Q: What does r²SCAN ΔSCF on r²SCAN+rVV10 geometries give for a surface Hf atom (bonded to 3 O and 4 F, and to C of the adsorbate; 2.2 Å below the adsorbate-free surface's top heavy atom) beside intact adsorbed AlEt3 on fluorinated monoclinic HfO2(-111), with 18.3 F per nm² (coverage 0.76 per nm²) (remark: its lab check passed, but had no case like this; the surface is metastable, as it has a lower form; partly dissociated, with a bond stretched by over 18%; a bond of the surface opens; less sure for a transition metal in a compound)?
A: The Hf 4f7/2 CLS in the initial-state approximation, relative to the substrate peak is 0.50 eV.